First-principles data

RbBiSTe (R3m)
functional: r²SCAN
ε_s: 42.4